First-principles data

Calculations on Au replacing Pt (9-fold site) in LaPt$_3$B (#99) (16.7% Au-doped) with DFT (r2SCAN) yield an average DOS within approximately ±0.4 eV of the Fermi level of 0.394 states/eV per atom.
With hybrid DFT (HSE06), we obtain for a (001)-oriented surface of Rh$_8$Co (#139) (5.6 Å slab) (remark: not the ground state; doubtful: the run may have ended in a false, metastable or unconverged electronic or spin state) an average DOS within approximately ±0.2 eV of the Fermi level of 0.541 states/eV per atom, an electron spin polarization in an energy window around E$_F$ of -44.27 % and a maximum site-projected spin moment of 2.541 μ_B.
With DFT (r2SCAN), we obtain for Ti4AgGa3 (P4/mmm) a volume of 16 A^3/atom.
Calculations on Ba$_2$Cu$_3$NiP$_8$ (#115) with DFT (LDA) (remark: doubtful: it includes the strain energy of another functional's geometry) yield a formation energy per atom of -0.6 eV per atom.
With DFT-PBEsol, we obtain for a (110)-oriented surface of CsFe$_2$Se$_3$ (#63) (22.1 Å slab) a magnetic moment of 0.2 Bohr magnetons per atom.
With hybrid DFT (HSE06), we obtain for a neutral S vacancy (next to 2 Al and 1 Ga) in a sheet of GaAlS3 (20-atom cell) (remark: doubtful) an E$_{vac}$ − E$_{VBM}$ of 6.4 eV.
With DFT-PBEsol, we obtain for ScAlGe (#129) (remark: without LO-TO splitting) a highest-frequency Γ mode without LO–TO splitting of 316 cm^-1.
With PBEsol+DMFT, we obtain for Mn replacing Fe (next to 4 Co, 4 Fe and 4 Ni) in Fe$_5$CoPd$_2$Ni$_2$ (#123) (20% Mn-doped) a largest paramagnetic-state d-shell local moment at long times of 3.158 μ_B and a max. instantaneous d moment of 3.406 μ_B.